DFT results

compound, symmetry, functional, remark, ΔHf [eV per atom]
CuCNO, P63mc, MACE-MPA-0 (machine-learned potential), -, -0.2
Ag2As, P4/nmm, HSE06, doubtful: it includes the strain energy of another functional's geometry, 0.1
HfCu4Zn, F-43m, PBEsol, -, -0.2
ScAuSi, F-43m, AM05, -, -0.7
LaCo2BGe, I4mm, HSE06, doubtful: it includes the strain energy of another functional's geometry, -0.3
MgMn5SSe5, Cm, PBEsol, not the ground state, -0.4
Ag2GeSeTe, P21/m, vdW-DF-cx, doubtful: it includes the strain energy of another functional's geometry, 0.0
BaGeF6, Fm-3m, AM05, doubtful: it includes the strain energy of another functional's geometry, -3.0